Calculated properties

According to GGA-PBE, GeSiO<sub>4</sub> (space group #31) has an electron effective mass of 0.38 electron masses.

At the r2SCAN+rVV10 level, InGaPAs (space group #25) (m/n superlattice, m = 1, n = 1) shows an electron effective mass of 0.06 electron masses.